Simulation summary

Q: What does hybrid DFT (HSE06) give for LaYRhGe (Amm2, #38)?
A: The transverse sound velocity vt of the polycrystalline aggregate is 2.333 km/s and the Debye temperature ΘD from the average sound velocity is 269.2 K.

Q: What does rVV10 give for GST124 (R3m, #160)?
A: The mean atomic volume is 33.2 Å3/atom.

Task: estimate the DFT-PBEsol result for Ra2SrCaBr8 (C2/m, #12) (+3% strain along the [010] axis, no transverse cell relaxation) (remark: without LO-TO splitting).
Answer: highest-frequency Γ mode without LO–TO splitting 151 cm-1

Q: What does HSEsol give for rock salt lead selenide?
A: The theoretical band-gap energy is 0.56 eV.
Experimentally, it has a band gap of 0.27 eV (cubic, 300 K).